Simulation summary

r²SCAN run on Nb (Im-3m), cleavage through a sheet of interstitial H in the (110) plane, 3.24 H per nm² or 1 per 4 primitive cells of the plane, neutral cell, cut between atomic planes 2.34 Å apart (remark: not checked against measurements) finished: change in rigid work of separation per H atom relative to the pure crystal = -0.16 eV, peak tensile stress in unrelaxed cleavage = 27.3 GPa, relative change in cohesive strength (peak traction) vs. the pure crystal = 7.7 %